First-principles data

NaBiTeS in P4/nmm by r2SCAN+rVV10 => formation energy -0.70 eV per atom
CeSc3In4(BO3)8 in R-3 by HSE06 hybrid DFT => formation energy -2.65 eV per atom